orthorhombic ordered InP0.8Sb0.2(010) in Imm2, 10.6-Å-thick slab by r²SCAN → calculated lowest direct bandgap 0.733 eV
monoclinic InBNP(010) in Cm, 4.5-Å-thick slab by HSE06 → calculated lowest direct bandgap 1.108 eV
orthorhombic MoSSe in Pmma, nanosheet, 1-layer slab by HLE17 → calculated lowest direct bandgap 1.525 eV
monoclinic GaAl2AsSb2 in Cm by HSE06 → calculated lowest direct bandgap 1.617 eV